Q: What does DFT-LDA give for hexagonal HfVS₄ (P6̄m2) (in the ferromagnetic phase)?
A: The magnetic moment is 0.10 μB per atom.

Q: What does DFT (PBEsol) give for tetragonal Fe₅CoPtNi (P4/mmm) (+1.6% uniaxial strain parallel to [010])?
A: The magnetic moment is 1.92 μB per atom.

Q: What does AM05 give for Ta3FeS6 (P6322)?
A: The magnetic moment is 0.04 μB per atom.

Q: What does DFT (PBE) give for monoclinic Nb₂TiVS₈ (Cm) (+3% biaxial strain parallel to (001))?
A: The magnetic moment is 0.13 μB per atom.